{"compound": "NiIr2(001) slab", "space_group": "I4/mmm, tetragonal", "system": "t_film = 10.8 Å", "method": "DFT (r2SCAN)", "⟨dNN⟩ [Å]": 2.564, "height difference between the highest and lowest nuclei in the film [Å]": 8.811, "shortest interatomic distance [Å]": 2.539}
{"compound": "Nb2Ta(010) slab", "space_group": "Cmmm, orthorhombic", "system": "t_film = 13.9 Å", "method": "DFT (r2SCAN)", "⟨dNN⟩ [Å]": 2.799, "height difference between the highest and lowest nuclei in the film [Å]": 11.49, "shortest interatomic distance [Å]": 2.768}
{"compound": "CaBe2Ge2-type Co2ThP2(100) slab", "system": "t_film = 6.0 Å", "method": "DFT (PBEsol)", "⟨dNN⟩ [Å]": 2.337, "height difference between the highest and lowest nuclei in the film [Å]": 4.327, "shortest interatomic distance [Å]": 2.158}
{"compound": "VTe4", "space_group": "P4/nbm, tetragonal", "system": "atomically thin sheet, number of layers: 1", "method": "r2SCAN+D3(BJ)", "⟨dNN⟩ [Å]": 2.865, "distance between the outermost atomic planes [Å]": 3.306, "length of lattice vector a [Å]": 6.273}
{"compound": "cesium strontium bromide(11-20) slab", "space_group": "R3c, rhombohedral", "system": "t_film = 8.4 Å", "method": "DFT (PBEsol)", "⟨dNN⟩ [Å]": 3.044, "height difference between the highest and lowest nuclei in the film [Å]": 7.165, "shortest interatomic distance [Å]": 2.883}
{"compound": "RbMo3Se3", "space_group": "P63/m", "system": "(0001) surface, 11.2 Å film", "method": "DFT (r2SCAN)", "⟨dNN⟩ [Å]": 2.714, "height difference between the highest and lowest nuclei in the film [Å]": 9.088, "shortest interatomic distance [Å]": 2.461}
{"compound": "Cd3BeS2Te2(11-20) slab", "space_group": "R3m, rhombohedral", "system": "t_film = 10.5 Å", "method": "hybrid DFT (HSE06)", "⟨dNN⟩ [Å]": 2.418, "height difference between the highest and lowest nuclei in the film [Å]": 9.783, "shortest interatomic distance [Å]": 1.981}
{"compound": "AuTaHf(100) slab", "space_group": "P4/nmm, tetragonal", "system": "t_film = 6.9 Å", "method": "DFT (r2SCAN)", "⟨dNN⟩ [Å]": 2.756, "height difference between the highest and lowest nuclei in the film [Å]": 5.187, "shortest interatomic distance [Å]": 2.744}